Simulation summary

* Ruddlesden-Popper barium orthoplumbate in I4/mmm: PBEsol mean nearest-neighbour distance 2.275 Å, lattice parameter a 4.323 Å, lattice parameter c 13.26 Å, average Pb-site bond length (6 nearest neighbors) 2.161 Å [experimental value: a = 4.305, c = 13.273 Å (K2MgF4 type)]
* NiCu₃Al₄ in P4/mmm, +1.5% biaxial strain in the (110) plane, other dimensions held: PBEsol mean nearest-neighbour distance 2.535 Å, minimum first-shell coordination distance d_min of Al 2.495 Å, d_max from Al to its first coordination shell 3.027 Å
* MoSiC₂ in R3m, +2.4% biaxial strain in the (10-10) plane, other dimensions held: PBE mean nearest-neighbour distance 1.965 Å, minimum first-shell coordination distance d_min of C 1.894 Å, d_max from C to its first coordination shell 2.047 Å
* NbVC₂ in R3m, on the lattice of NbSiC2: PBEsol mean nearest-neighbour distance 1.961 Å, average V-site bond length (4 nearest neighbors) 1.929 Å
* Sr₂ZrRuO₆ in I4/m, +3.6% uniaxial strain along [100], other dimensions held: PBEsol mean nearest-neighbour distance 2.127 Å, minimum first-shell coordination distance d_min of Ru 1.974 Å, d_max from Ru to its first coordination shell 2.000 Å
* CdHgSTe in R3m, +1.5% shear strain between [1-100] and [0001]: PBEsol mean nearest-neighbour distance 2.601 Å, minimum first-shell coordination distance d_min of Te 2.763 Å, d_max from Te to its first coordination shell 2.815 Å
* β-K₂Hg₃Ge₂S₈, +2.25% shear strain between [001] and [010]: PBE mean nearest-neighbour distance 2.413 Å, minimum first-shell coordination distance d_min of Ge 2.188 Å, d_max from Ge to its first coordination shell 2.284 Å
* NaZn₃Al in P6/mmm, on the lattice of NaPt3Al: r2SCAN mean nearest-neighbour distance 2.629 Å, average Zn-site bond length (2 nearest neighbors) 2.544 Å
* TaTi₃Si₄ in Pmmm, +3% uniaxial strain along [100], other dimensions held: PBEsol mean nearest-neighbour distance 2.624 Å, minimum first-shell coordination distance d_min of Si 2.607 Å, d_max from Si to its first coordination shell 2.889 Å
* InSb (indium monoantimonide), on the lattice of GaSb: PBE mean nearest-neighbour distance 2.691 Å, average In-site bond length (4 nearest neighbors) 2.691 Å
* VTi₃O₈ in C222, on the lattice of NbTi3O8: PBE mean nearest-neighbour distance 1.969 Å, average V-site bond length (6 nearest neighbors) 1.960 Å
* Ti₂VTa₂C₅ in R-3m, +3% biaxial strain in the (0001) plane, other dimensions held: PBE mean nearest-neighbour distance 2.215 Å, minimum first-shell coordination distance d_min of C 2.179 Å, d_max from C to its first coordination shell 2.260 Å
* ZrSi₅N₈ in R-3m, on the lattice of GeSi5N8: PBE mean nearest-neighbour distance 1.813 Å, average Zr-site bond length (6 nearest neighbors) 2.059 Å
* HfZrVN₃ in P3m1, on the lattice of HfZrNbN3: PBE mean nearest-neighbour distance 2.220 Å, average V-site bond length (6 nearest neighbors) 2.197 Å
* ordered Hf₀.₇₅Ti₀.₂₅Se₂ in C2/m, +4.5% shear strain between [100] and [010]: r²SCAN+D3(BJ) mean nearest-neighbour distance 2.622 Å, minimum first-shell coordination distance d_min of Ti 2.582 Å, d_max from Ti to its first coordination shell 2.587 Å
* TiMo₃ in Cmmm, on the lattice of WMo3: r2SCAN mean nearest-neighbour distance 2.724 Å, average Ti-site bond length (8 nearest neighbors) 2.744 Å
* Al₇P₄As₂Sb in P1, on the lattice of Ga7P4As2Sb: PBEsol mean nearest-neighbour distance 2.387 Å, average Al-site bond length (4 nearest neighbors) 2.425 Å
* Fe₂PtPdNi₄ in Amm2, -1.5% uniaxial strain along [001], other dimensions held: PBEsol mean nearest-neighbour distance 2.464 Å, minimum first-shell coordination distance d_min of Fe 2.445 Å, d_max from Fe to its first coordination shell 2.650 Å
* PdPtGeSi in Pm, +1.5% biaxial strain in the (001) plane, other dimensions held: PBEsol mean nearest-neighbour distance 2.473 Å, minimum first-shell coordination distance d_min of Si 2.416 Å, d_max from Si to its first coordination shell 2.971 Å
* SrZrPd₂Bi₂ in R3m, +1% uniaxial strain along [1-100], other dimensions held: PBEsol mean nearest-neighbour distance 2.760 Å, minimum first-shell coordination distance d_min of Pd 2.599 Å, d_max from Pd to its first coordination shell 3.135 Å
* ordered In₁.₅Ga₀.₅O₃ in R3, -3% biaxial strain in the (0001) plane, other dimensions held: PBE mean nearest-neighbour distance 2.030 Å, minimum first-shell coordination distance d_min of In 2.090 Å, d_max from In to its first coordination shell 2.257 Å
* Hf₂ZrCr₂N₅ in I4/mmm, on the lattice of Hf2ZrTi2N5: PBE mean nearest-neighbour distance 2.115 Å, average Cr-site bond length (6 nearest neighbors) 2.185 Å
* MgCdSn₂Se₄ in Cmmm, +1.6% uniaxial strain along [001], other dimensions held: PBE mean nearest-neighbour distance 2.906 Å, minimum first-shell coordination distance d_min of Mg 2.854 Å, d_max from Mg to its first coordination shell 2.912 Å
* ordered Ta₀.₂Nb₀.₈C in Amm2, on the lattice of TaNb4N5: r2SCAN mean nearest-neighbour distance 2.228 Å, average C-site bond length (6 nearest neighbors) 2.230 Å
* Li2VSe2 in P-4m2, +2.25% shear strain between [001] and [100]: PBEsol mean nearest-neighbour distance 2.523 Å, minimum first-shell coordination distance d_min of Se 2.503 Å, d_max from Se to its first coordination shell 2.609 Å
* cubic perovskite europium(II) titanate, +2% uniaxial strain along [110], other dimensions held: PBE mean nearest-neighbour distance 2.134 Å, minimum first-shell coordination distance d_min of O 1.964 Å, d_max from O to its first coordination shell 1.984 Å
* MnFeTe₂, atomically thin sheet, -2% uniaxial strain in its plane, at right angles to a shortest lattice vector: PBEsol mean nearest-neighbour distance 2.541 Å, thickness t measured between outermost atomic centres 3.627 Å, minimum first-shell coordination distance d_min of Fe 2.537 Å, d_max from Fe to its first coordination shell 2.559 Å, resulting in-plane strain in the transverse direction 1.749 %
* A15 Nb₃Au, on the lattice of Nb3Rh: PBE mean nearest-neighbour distance 2.658 Å, average Au-site bond length (12 nearest neighbors) 2.886 Å
* Ca₂AlNbO₆ in P4/mmm, on the lattice of Sr2AlNbO6: PBE mean nearest-neighbour distance 2.085 Å, average Ca-site bond length (12 nearest neighbors) 2.808 Å
* ScInNb₂O₈ in P2, +3% shear strain between [001] and [010]: PBEsol mean nearest-neighbour distance 1.944 Å, minimum first-shell coordination distance d_min of Sc 2.050 Å, d_max from Sc to its first coordination shell 2.239 Å
* NbTi3O8 in Immm, -1.5% biaxial strain in the (001) plane, other dimensions held: PBEsol mean nearest-neighbour distance 1.945 Å, minimum first-shell coordination distance d_min of Ti 1.922 Å, d_max from Ti to its first coordination shell 1.980 Å
* TaSnSe₄, atomically thin sheet, +1% biaxial strain in its plane: PBE mean nearest-neighbour distance 2.638 Å, thickness t measured between outermost atomic centres 3.097 Å, minimum first-shell coordination distance d_min of Se 2.595 Å, d_max from Se to its first coordination shell 2.833 Å